The reaction Co(C5H5)(CO)* → Co(C5H5)* + CO* (further dissociation; following CoCp(CO)2 → Co(C5H5)(CO)* + CO*; the grafted Co is bonded to three Ir of the surface) on pristine Ir(111) surface (1.02 nm² cell) was studied in r2SCAN+rVV10 (remark: not checked against measurements; a structure isn't fully relaxed; other bonds change too; the initial surface has a lower form), where its reaction energy equals -0.80 eV.